Calculated properties

crystal	symmetry	case	theory	onset of empty surface states below the bulk CB edge [eV]	scalar surface stress ½ Tr f (positive if tensile) [N/m]
barium copper oxide (BaCu₂O₂)	I4₁/amd	(100) face, terminated by a half layer of Cu over BaCuO₂	r²SCAN	0.23	1.1